Calculated properties

[DFT-HSE06] an O vacancy with added N near the interface of amorphous Al2O3 on amorphous InGaZnO4, 1.5 Å into the amorphous InGaZnO4 from interface 1 (remark: one site in one model; a metastable level; includes a wider rearrangement of the stack; this method missed its lab check): thermodynamic charge-state transition energy (0/-1) measured from the valence band top of amorphous InGaZnO4 = 1.60 eV
[DFT-HSE06] oxygen vacancy near the a-SiO2/a-InGaZnO4 interface, 6.4 Å into the amorphous InGaZnO4 from interface 1 (remark: one site in one model; one charge is only metastable; the glass itself may hold the carrier; a nearby site is lower; a lower state of another sort isn't counted; a lower structure may be missing; this method missed its lab check): thermodynamic charge-state transition energy (+2/+1) measured from the valence band top of amorphous InGaZnO4 = 3.10 eV, thermodynamic charge-state transition energy (+2/0) measured from the valence band top of amorphous InGaZnO4 = 2.64 eV